First-principles data

Task: estimate the r²SCAN result for an Si-site Sb substitution at the coincidence interface joining Pnma NiSi(010) to Ta-terminated WC-type TaN(0001) (minimum-energy site, areal solute density 1/1.42 nm⁻², commensurate 5:19 surface cells, θ = 7.4°, ε(TaN) = 3.5%, -3%) (remark: an idealized interface, with no sites tried inside the TaN).
Answer: distance between the antimony solute and its closest nickel neighbor 2.48 Å, distance between the antimony solute and its closest silicon neighbor 2.78 Å, net atomic charge of the Sb solute (Bader) 0.34 e and Sb solute Voronoi volume 14.7 Å³